First-principles data

## KTb2CuS4 [Cmcm, no. 63]
r2SCAN results
strongest infrared line wavenumber: 188 cm^-1
band strength A of the most intense IR absorption: 1024 km/mol
summed IR intensity ΣI_IR: 3036 km/mol
wavenumber of the highest-lying longitudinal polar phonon: 334 cm^-1

## SrRu2O6 [P-31m, no. 162]
PBEsol+U results
strongest infrared line wavenumber: 484 cm^-1
band strength A of the most intense IR absorption: 9303 km/mol
summed IR intensity ΣI_IR: 11602 km/mol
wavenumber of the highest-lying longitudinal polar phonon: 660 cm^-1

## CsCuUSe3 [Cmcm, no. 63]
r²SCAN+rVV10 and HSE06 results
strongest infrared line wavenumber: 143 cm^-1
band strength A of the most intense IR absorption: 365 km/mol
summed IR intensity ΣI_IR: 923 km/mol
wavenumber of the highest-lying longitudinal polar phonon: 228 cm^-1

## strontium orthogermanate (Sr2GeO4) [Pna21, no. 33]
r2SCAN results
strongest infrared line wavenumber: 706 cm^-1
band strength A of the most intense IR absorption: 448 km/mol
summed IR intensity ΣI_IR: 3788 km/mol
wavenumber of the highest-lying longitudinal polar phonon: 819 cm^-1

## BiGa2AlO6 [C2/c, no. 15]
r2SCAN results
strongest infrared line wavenumber: 833 cm^-1
band strength A of the most intense IR absorption: 928 km/mol
summed IR intensity ΣI_IR: 7377 km/mol
wavenumber of the highest-lying longitudinal polar phonon: 937 cm^-1

## strontium lutetium oxide (SrLu2O4) [Fd-3m, no. 227]
r2SCAN results
strongest infrared line wavenumber: 270 cm^-1
band strength A of the most intense IR absorption: 3272 km/mol
summed IR intensity ΣI_IR: 4852 km/mol
wavenumber of the highest-lying longitudinal polar phonon: 557 cm^-1

## YInO3 [Pnma]
r2SCAN results
strongest infrared line wavenumber: 375 cm^-1
band strength A of the most intense IR absorption: 659 km/mol
summed IR intensity ΣI_IR: 3912 km/mol
wavenumber of the highest-lying longitudinal polar phonon: 663 cm^-1

## CsIn(HPO4)2 [P-1, no. 2]
r2SCAN results
strongest infrared line wavenumber: 3188 cm^-1
band strength A of the most intense IR absorption: 1979 km/mol
summed IR intensity ΣI_IR: 12324 km/mol
wavenumber of the highest-lying longitudinal polar phonon: 3271 cm^-1